Computed values

| Formula | Space group | Functional | Bare intraband plasma frequency ħω_p [eV] | Lowest bare plasma energy over all polarisations [eV] | Energy of the lowest plasmon mode [eV] | Solar absorptivity of the opaque material [%] | T_vis of a 10 nm film [%] | Width of the hyperbolic region [eV] |
|---|---|---|---|---|---|---|---|---|
| Co4 Ga1 Ti3 | #166 | DFT-r2SCAN | 2.47 | 2.35 | 16.02 | 48 | 14 | 0.00 |
| C2 Hf3 Sn2 Ti1 | #156 | DFT-r2SCAN | 4.92 | 3.28 | 17.30 | 46 | 27 | 0.00 |
| Ba2 Ge1 Se1 | #63 | r2SCAN+rVV10 | 1.58 | 0.48 | 10.63 | 71 | 52 | 0.07 |
| Ba1 Ca1 Cu1 Ge1 Si2 | #69 | DFT-r2SCAN | 1.59 | 0.97 | 12.11 | 57 | 27 | 0.02 |